{"formula": "otherwise H-covered Si(110)", "case": "band of the antisymmetric deformation of SiH3 bonded to Ge (2 modes per cell) at the reacting site before the step SiH3* → SiH* + H2(g) (at two bonded surface atoms (Ge-SiH3 and Ge-H)), 1.3 nm² cell", "xc": "r²SCAN+rVV10", "remark": "not checked against measurements", "IR intensity per cell with the field normal to the surface [km/mol]": 3.1}
{"formula": "SiO2(101) (α-cristobalite, 4.9 single silanols/nm²)", "case": "band of the bend of OH bonded to Hf and Si (one mode per cell) at the reacting site after the step O-HfCl3* + O → O-HfOCl2* + Cl (earlier: HfCl4 binds at O-H and loses Cl as HCl), 1.6 nm² cell", "xc": "r²SCAN+rVV10", "remark": "not checked against measurements; the product may have lower forms", "IR intensity per cell with the field normal to the surface [km/mol]": 240}
{"formula": "clean Ru(0001)", "case": "band of the in-plane vibration of H bonded to three Ru (the higher in wavenumber of 2 such; one mode per cell) at the reacting site before the step NMe2* + H* → HNMe2 (earlier: HNMe2 dissociates at a bond to H), 1.0 nm² cell", "xc": "r²SCAN+rVV10", "remark": "not checked against measurements", "IR intensity per cell with the field normal to the surface [km/mol]": 0.2}
{"formula": "bare monoclinic HfO2(-111)", "case": "band of the rock of CH3 bonded to Si (the 2nd highest in wavenumber of 3 such; one mode per cell) at the reacting site after the step SiMe2(NMe2)2 → SiMe2(NMe2)* + NMe2*, 1.3 nm² cell", "xc": "r²SCAN+rVV10", "remark": "not checked against measurements; the product may have lower forms", "IR intensity per cell with the field normal to the surface [km/mol]": 0.0}
{"formula": "β-Si3N4(0001) surface terminated with 6.0 NH2 and 6.0 NH per nm²", "case": "band of the Hf-N stretch of N bonded to two C and Hf (one mode per cell) at the reacting site before the step N-Hf(NH2)(NEtMe)2* + NH3 → N-Hf(NH2)2(NEtMe)* + HNEtMe (earlier: Hf(NEtMe)4 binds at N-H and loses NEtMe as HNEtMe, then NH3 replaces the grafted group's NEtMe with NH2, releasing HNEtMe), 1.5 nm² cell", "xc": "rev-vdW-DF2", "remark": "not checked against measurements; less sure, as it couples to atoms that were held", "IR intensity per cell with the field normal to the surface [km/mol]": 0.0}